DFT results

Crystal	Symmetry	System	Method	Remark	q_Bader [e]	Shortest oxygen-strontium distance [angstrom]
SrO	#225	(211)-oriented surface, 15.8 Å slab model cleaved along a stepped path, 7.30 Å by 8.94 Å cell, O atom 1.10 Å deeper than the atom nearest the vacuum	r2SCAN	may depend on the slab's thickness	-1.50	2.256